First-principles data

We ran DFT (r2SCAN) on indium nitride (InN) (P6$_{3}$mc) (wurtzite structure, in tension along [0001], other stresses relaxed) and found that its transverse strain (along [2-1-10], at 20% tensile strain) is -1.8 %.
When an ordered alloy with Ni on 1 of 16 W sites in W (Im-3m) (neutral W15Ni cell of symmetry Pm-3m, in tension along [100], other stresses relaxed) is calculated with DFT (r2SCAN), the transverse strain (along [010], at 13.5% tensile strain) is -4.3 %, the transverse strain (along [010], at 15% tensile strain) is -4.9 % and the transverse strain (along [010], at 17.5% tensile strain) is -5.9 %.